Computed values

Task: estimate the PBEsol result for diffusion of the Ni vacancy along the (011) twin boundary in MnP-type NiSi (remark: not checked against measurements).
Answer: migration barrier (along [100]) 2.01 eV, migration barrier (along [01-1]) 1.91 eV, migration barrier in the easiest direction minus the bulk's -0.10 eV and migration barrier in the easiest direction minus the bulk's, plus the segregation energy -0.36 eV